DFT results

Al2Se3 (Cc), As on Se's site, site 4a at 0.16 0.08 0.38
functional: r²SCAN+rVV10 with HSE06 band edges
transition level above valence band (+1/0): 0.58 eV
transition level below conduction band (+1/0): 2.38 eV
transition level above valence band (0/-1): 0.97 eV
transition level below conduction band (0/-1): 2.00 eV

CuBO2 (I-42d), N_O
functional: HSE06 hybrid DFT
transition level above valence band (0/-1): 1.29 eV
transition level below conduction band (0/-1): 1.61 eV

diamond (carbon), Er on a lattice site
functional: r²SCAN with HSE06 band edges
remark: 4f levels left out
transition level above valence band (+2/+1): 0.23 eV
transition level below conduction band (+2/+1): 5.08 eV
transition level above valence band (+1/0): 1.13 eV
transition level below conduction band (+1/0): 4.17 eV
transition level above valence band (0/-1): 2.49 eV
transition level below conduction band (0/-1): 2.82 eV

chalcostibite CuSbS2, F_S, on the 4c site with fractional coordinates (0.38, 0.25, 0.6)
functional: r²SCAN+rVV10 with HSE06 band edges
remark: further charges may be stable
transition level above valence band (+1/-1): 1.11 eV
transition level below conduction band (+1/-1): 0.51 eV

Ba6SnNb4O18 (R-3m), Ti_Nb, on the 6c site with fractional coordinates (0, 0, 0.28)
functional: HSE06 hybrid DFT
transition level above valence band (+1/-1): 0.97 eV
transition level below conduction band (+1/-1): 3.80 eV

half-Heusler LiAlGe, Ge_i
functional: DD-RSH-CAM
remark: further charges may be stable
transition level above valence band (+2/+1): 0.31 eV
transition level below conduction band (+2/+1): 0.05 eV
transition level above valence band (+1/0): 0.34 eV
transition level below conduction band (+1/0): 0.01 eV

Mg2GeO4 (Fd-3m), O_i
functional: HSE06 hybrid DFT
remark: further charges may be stable
transition level above valence band (+1/0): 1.08 eV
transition level below conduction band (+1/0): 4.14 eV
transition level above valence band (0/-2): 4.32 eV
transition level below conduction band (0/-2): 0.90 eV

Rb2SeI2Cl4 (I4/m), S on Cl's site
functional: r²SCAN+rVV10 with HSE06 band edges
transition level above valence band (0/-1): 1.20 eV
transition level below conduction band (0/-1): 0.80 eV

bixbyite In2O3 (Ia-3), H_i-Mo_In
functional: PBE0
transition level above valence band (+4/+3): 1.72 eV
transition level above valence band (+3/+2): 2.37 eV

rock-salt CaS, Mn_Ca
functional: r²SCAN with HSE06 band edges
transition level above valence band (+2/+1): 0.14 eV
transition level below conduction band (+2/+1): 3.27 eV
transition level above valence band (+1/0): 0.59 eV
transition level below conduction band (+1/0): 2.82 eV

Mg3Se2S (Cc), N_S
functional: r²SCAN+rVV10 with HSE06 band edges
remark: further charges may be stable
transition level above valence band (0/-1): 1.23 eV
transition level below conduction band (0/-1): 2.62 eV

MgTi2O2(PO4)2 (P21/c), interstitial Ti
functional: r²SCAN with HSE06 band edges
remark: further charges may be stable
transition level above valence band (+4/+3): 1.90 eV
transition level below conduction band (+4/+3): 3.17 eV
transition level above valence band (+3/+2): 2.45 eV
transition level below conduction band (+3/+2): 2.62 eV